Simulation summary

Compound, Space group, Functional, Result
In₉Mg₂Ca₃, "Immm, orthorhombic", DFT-r2SCAN, "ε″ (interband, 3 eV) 13; ε″ (interband, 5 eV) 3.6"
RhYbGe, "Pnma, orthorhombic", DFT-r2SCAN, "ε″ (interband, 0.5 eV) 75; ε″ (interband, 0.75 eV) 47; ε″ (interband, 1 eV) 34; ε″ (interband, 1.25 eV) 28; ε″ (interband, 1.5 eV) 19; ε″ (interband, 2 eV) 14"
GaTi₃N, "P4/mbm, tetragonal", DFT-r2SCAN, "ε″ (interband, 0.5 eV) 47; ε″ (interband, 0.75 eV) 37; ε″ (interband, 1 eV) 29; ε″ (interband, 1.25 eV) 24; ε″ (interband, 1.5 eV) 21; ε″ (interband, 2 eV) 24"
Bi₄Pt₃RhBa₂, "P4̄m2, tetragonal", r²SCAN+rVV10, "ε″ (interband, 0.5 eV) 39; ε″ (interband, 0.75 eV) 32; ε″ (interband, 1 eV) 28; ε″ (interband, 1.25 eV) 23; ε″ (interband, 1.5 eV) 15; ε″ (interband, 2 eV) 12"